Simulation summary

crystal & space group & case & method & remark & result \\
\hline
Si$_2$GeO$_6$ & No. 21 & +2.25% (001) biaxial strain & SevenNet-l3i5 (machine-learned potential) & - & energy relative to the unstrained structure 5.400 meV atom⁻¹; average in-plane stress (tensile positive) 2.596 GPa \\
rock-salt InN & Fm-3m & +1.5% biaxial strain in the (001) plane, other dimensions held & LDA & - & energy relative to the unstrained structure 7.220 meV atom⁻¹; average in-plane stress (tensile positive) 5.854 GPa \\
WN2 & P-6m2 & +2% uniaxial strain along [1-100] & PBE & - & energy relative to the unstrained structure 5.951 meV atom⁻¹; tension-positive uniaxial stress 9.710 GPa \\
Cd4SeSTe2 & Pm & +2.4% biaxial strain in the (001) plane, other dimensions held & r²SCAN & doubtful & energy relative to the unstrained structure 9.976 meV atom⁻¹ \\